With LDA, we obtain for a sheet of Sb2Se2Te [R3m] (2 layers) (remark: doubtful) an E_vac − E_CBM of 4.30 eV.